Calculated properties

Within DFT (r2SCAN), CuAu2Y3Mg3 in P-62m (-1.2% biaxial strain in the (11-20) plane) is found to have an out-of-plane strain normal to (11-20) of 1.299 %.